First-principles data

Q: What does r2SCAN give for an aluminum-for-tin substitution (Al_{Sn}) in Cd2HfSnO6 (R3, rhombohedral) (1 in 4)?
A: The lattice constant a is 5.494 Å, the lattice constant c is 14.13 Å, the mean distance from the doped site to its 6 nearest neighbours is 1.954 Å and the change in volume per atom is -2.021 %.

Task: estimate the r2SCAN result for a tantalum-for-vanadium substitution (Ta_{V}) (next to 8 Mo and 6 V) in VMo (Pmmn, orthorhombic) (25% Ta).
Answer: lattice constant a 3.121 Å, lattice constant b 4.429 Å, lattice constant c 8.689 Å, mean distance from the doped site to its 14 nearest neighbours 2.899 Å and change in volume per atom 4.301 %

Q: What does r2SCAN+rVV10 give for Ni substituting for Fe in Y2FeIr4P3 (P-4m2) (1 in 4)?
A: The density of states within about 0.4 eV of the Fermi level is 0.284 states/eV per atom, the spin polarisation near the Fermi level is 3.06 %, the net spin moment of the cell is 8.823 μB and the largest spin moment on one atom is 2.863 μB.

Task: estimate the r2SCAN result for a (010)-oriented surface of In2TeMoO8 (Cmmm, orthorhombic) (6.9 Å film).
Answer: electron affinity 4.64 eV

Q: What does PBEsol+DMFT give for Mn2FeCo (I-4m2, tetragonal)?
A: The largest lasting moment of a d shell in the paramagnet is 0.926 μB, the largest instantaneous moment of a d shell is 2.256 μB and the mass enhancement of the quasiparticles is 1.992.

Q: What does r2SCAN+rVV10+SOC give for a palladium-for-ruthenium substitution (Pd_{Ru}) (site 2 of 3) in Ru5NiAl6 (P4/mmm, tetragonal) (1 in 20)?
A: The density of states within about 0.4 eV of the Fermi level is 0.570 states/eV per atom.

Q: What does PBEsol give for InAu2Sb (P4/mmm, tetragonal) (remark: without LO-TO splitting)?
A: The highest zone-center phonon frequency is 135 cm-1.

Q: What does HSE06 give for a copper-for-magnesium substitution (Cu_{Mg}) (next to 4 Se) in Mg2Zn3SSe4 (Imm2, orthorhombic) (1 in 10)?
A: The substitution energy is 2.97 eV.

Task: estimate the DD-RSH-CAM result for a vanadium-for-tungsten substitution in Al2WO6 (P42/mnm, tetragonal) (1 in 4) (remark: doubtful: the moment doesn't fit the electron count, so bands are partly filled on this k-mesh).
Answer: calculated widest gap near the Fermi level 2.361 eV, calculated gap between filled and empty levels 0.000 eV, net spin moment of the cell 0.500 μB and largest spin moment on one atom 0.258 μB

Task: estimate the HSE06 result for a cobalt-for-aluminum substitution (Co_{Al}) in 3R-AgAlO2 (1 in 16).
Answer: substitution energy 4.25 eV

Task: estimate the PET-OMAD-S (machine-learned potential) result for Mo5Ir4Rh (P4/mmm, tetragonal).
Answer: bulk modulus 291 GPa

Task: estimate the PET-OMat-S (machine-learned potential) result for an yttrium-for-cadmium substitution (Y_{Cd}) in rock-salt CdSe (1 in 16).
Answer: substitution energy -3.45 eV